Simulation summary

Compound  Case  Theory  Remark  Binding energy (positive if bound) relative to 2 separate atoms of interstitial H 5.1 Å into the amorphous Al2O3 (Fermi level at the VBM of GaN) [eV]
(V_O + 2H) defect near the interface of Al2O3 with the GaN(0001) substrate  2.7 Å into the amorphous Al2O3 from interface 1, the Ga face, (0001), of GaN against Al2O3  hybrid DFT (HSE06)  one site in one model; includes a wider rearrangement of the stack; a lower structure may be missing; the passivant doesn't stay bonded at the defect; not checked against measurements  -4.19